compound  theory  remark  reaction Gibbs energy, Δ$_r$G, at T = 500 K and p = 1 bar [kJ/mol]  reaction Gibbs energy, Δ$_r$G, at T = 700 K and p = 1 bar [kJ/mol]
the gas-phase reaction Hf(OMe)4(NHMe2) → Hf(OMe)4 + HNMe2  ωB97M-V//PBE0-D3(BJ)  not checked against measurements  -4  -36
gas-phase reaction Mo(OMe)4 → MoH(OMe)3 + HCHO  ωB97M-V//PBE0-D3(BJ)  not checked against measurements; a ground state's spin is unsure  44  5